Simulation summary

| formula | symmetry | case | method | remark | result |
|---|---|---|---|---|---|
| one Cr atom on free-standing graphene with a divacancy whose 4 rim atoms are replaced by N and O in turn | - | - | RPBE on r2SCAN+rVV10 geometries | the same calculation in r2SCAN+rVV10 missed its lab check | binding energy (at its deepest site, against the free atom, positive if bound) 2.53 eV; energy relative to an adatom on the pristine sheet (at its deepest site) -2.57 eV |
| Cu | Fm-3m | Al-Si pair (Al on Cu's site and Si on Cu's site), 108-site supercell, 4.40 Å apart, on lattice sites 4.37 Å apart, sharing 2 host neighbours | DFT-r2SCAN | this method missed its lab check on indium's pairs in Cu and Ag; may not be converged with the k-mesh | binding energy (positive if they attract) -0.002 eV |
| one Ir adatom on unsupported monolayer graphene bearing a divacancy in the 555-777 configuration | - | - | HSE06+rVV10 on r2SCAN+rVV10 geometries | the same calculation in r2SCAN+rVV10 missed its lab check | binding energy (at its deepest site, against the free atom, positive if bound) 3.04 eV; energy relative to the free atom (at the transition state for passing through) -0.94 eV; energy relative to an adatom on the pristine sheet (at its deepest site) -1.87 eV; energy relative to an adatom on the pristine sheet (at the transition state for passing through) 0.24 eV |
| one Cl atom on free-standing pristine monolayer 1H-WS2 | - | - | rev-vdW-DF2 on r2SCAN+rVV10 geometries | barely checked against measurements | binding energy (at its deepest site, against the free atom, positive if bound) 0.96 eV; energy relative to ½ Cl2 (at its deepest site) 0.45 eV |
| Li adatom on freestanding 1H-MoS2 (monolayer, ε = 4% biaxial tension) with one S vacancy on each side, nearest to each other | - | - | RPBE on r2SCAN+rVV10 geometries | the same calculation in r2SCAN+rVV10 missed its lab check | binding energy (at its deepest site, against the free atom, positive if bound) 2.44 eV; energy relative to the free atom (at the transition state for passing through) 0.33 eV; energy relative to an adatom on the pristine sheet (at its deepest site) -0.44 eV; energy relative to an adatom on the pristine sheet (at the transition state for passing through) 2.34 eV |
| single Fe atom on free-standing pristine h-BN monolayer | - | - | HSE06+rVV10 on r2SCAN+rVV10 geometries | the same calculation in r2SCAN+rVV10 missed its lab check | binding energy (at its deepest site, against the free atom, positive if bound) -0.01 eV; energy relative to the free atom (at the transition state for passing through) 6.06 eV |
| one Y atom on free-standing graphene with a divacancy whose 4 rim atoms are replaced by N and O in turn | - | - | rev-vdW-DF2 on r2SCAN+rVV10 geometries | the same calculation in r2SCAN+rVV10 missed its lab check | binding energy (at its deepest site, against the free atom, positive if bound) 6.20 eV; energy relative to the free atom (at the transition state for passing through) -4.33 eV; energy relative to an adatom on the pristine sheet (at its deepest site) -4.50 eV; energy relative to an adatom on the pristine sheet (at the transition state for passing through) -2.63 eV |
| one Ru atom on free-standing monolayer 1H-MoTe2 with one Te vacancy in the upper face | - | - | RPBE on r2SCAN+rVV10 geometries | the same calculation in r2SCAN+rVV10 missed its lab check | binding energy (at its deepest site, against the free atom, positive if bound) 4.90 eV; energy relative to the free atom (at the transition state for passing through) -2.01 eV; energy relative to an adatom on the pristine sheet (at its deepest site) -2.74 eV; energy relative to an adatom on the pristine sheet (at the transition state for passing through) 0.14 eV |
| one Zr atom on substrate-free monolayer 1H-MoS2 with a Mo-centred vacancy complex that includes all six S neighbours, three from each face | - | - | rev-vdW-DF2 on r2SCAN+rVV10 geometries | the same calculation in r2SCAN+rVV10 missed its lab check; the empty opening is metastable | binding energy (at its deepest site, against the free atom, positive if bound) 9.01 eV; energy relative to an adatom on the pristine sheet (at its deepest site) -5.61 eV |
| one Ag atom on free-standing single-layer 1H-MoS2 with a lone substitutional Nb on one Mo position | - | - | RPBE on r2SCAN+rVV10 geometries | the same calculation in r2SCAN+rVV10 missed its lab check | binding energy (at its deepest site, against the free atom, positive if bound) 1.39 eV; energy relative to the free atom (at the transition state for passing through) 6.06 eV; energy relative to an adatom on the pristine sheet (at its deepest site) -1.23 eV; energy relative to an adatom on the pristine sheet (at the transition state for passing through) 6.21 eV |
| free-standing defect-free h-BN monolayer with one Pd adatom, at 4% biaxial tensile strain | - | - | r2SCAN+rVV10 | this method missed its lab check | binding energy (at its deepest site, against the free atom, positive if bound) 1.50 eV; energy relative to the free atom (at the transition state for passing through) 4.40 eV; energy relative to bulk Pd (at its deepest site) 2.94 eV; energy relative to bulk Pd (at the transition state for passing through) 8.84 eV |
| one Zr atom on free-standing monolayer 1H-NbS2 with one S vacancy in the upper face | - | - | r2SCAN+rVV10 on rev-vdW-DF2 geometries | this method missed its lab check; noisy, as this method makes the sheet falsely magnetic | binding energy (at its deepest site, against the free atom, positive if bound) 7.06 eV; energy relative to the free atom (at the transition state for passing through) -4.82 eV; energy relative to an adatom on the pristine sheet (at its deepest site) 0.22 eV; energy relative to an adatom on the pristine sheet (at the transition state for passing through) 2.46 eV |
| W adatom on suspended graphene with a double vacancy in which 4 of the edge carbons are substituted by O | - | - | rev-vdW-DF2 on r2SCAN+rVV10 geometries | the same calculation in r2SCAN+rVV10 missed its lab check; a lower state that displaces an atom of the sheet isn't counted | binding energy (at its deepest site, against the free atom, positive if bound) 4.08 eV; energy relative to an adatom on the pristine sheet (at its deepest site) -3.41 eV |
| one W atom on free-standing monolayer h-BN with a six-atom hole (one ring) | - | - | HSE06+rVV10 on r2SCAN+rVV10 geometries | the same calculation in r2SCAN+rVV10 missed its lab check | binding energy (at its deepest site, against the free atom, positive if bound) 6.68 eV; energy relative to an adatom on the pristine sheet (at its deepest site) -6.35 eV |
| one Ni atom on free-standing nanoporous graphene with a F-terminated one-ring pore (6 C atoms removed, 6 rim atoms each bonded to one F) | - | - | r2SCAN+rVV10 | this method missed its lab check; a lower state that displaces an atom of the sheet isn't counted | binding energy (at its deepest site, against the free atom, positive if bound) 1.55 eV; energy relative to bulk Ni (at its deepest site) 3.30 eV; energy relative to an adatom on the pristine sheet (at its deepest site) -0.36 eV |
| one Cu atom on free-standing monolayer h-BN with a single B vacancy, at 4% biaxial tension | - | - | HSE06+rVV10 on r2SCAN+rVV10 geometries | the same calculation in r2SCAN+rVV10 missed its lab check | binding energy (at its deepest site, against the free atom, positive if bound) 6.29 eV; energy relative to the free atom (at the transition state for passing through) -5.95 eV; energy relative to an adatom on the pristine sheet (at its deepest site) -5.97 eV; energy relative to an adatom on the pristine sheet (at the transition state for passing through) -5.64 eV |